DFT results

formula  space group  system  functional  remark  result
amorphous solid Ir80P20  -  melted and then quenched  PBEsol  a learned potential made the glass  closest P···P contact 2.72 Å; minimum P–Ir pair distance r_min 2.21 Å; closest Ir···Ir contact 2.47 Å
NiSi  Pnma  Co diffusion by exchange with a vacancy, substitutional on the Si site, paired with a Si vacancy, b < a < c setting  PBEsol on r2SCAN geometries  the same calculation in r2SCAN missed its lab check; an upper bound  Q at fixed vacancy concentration 0.76 eV